We ran r²SCAN+rVV10 on a vacuum-separated HfO₂ (101) slab containing 8 cation planes and constructed from the non-centrosymmetric orthorhombic structure (space group Pca2_1) (c-axis polarization, 36 Å² cell, 3 H₂O added to each surface, 1 H⁺ relocated from the positively poled to the negatively poled surface) (remark: not checked against measurements) and found that its mean Bader charge of H2O bound to no cations (at the polarization's negative face) is -0.01 e, its average cation–H₂O bond length for 1-fold coordinated H₂O on the negative polar surface is 2.23 angstrom and its average Bader charge qB of H₂O attached to 1 cation on the negatively polarised face is 0.01 e.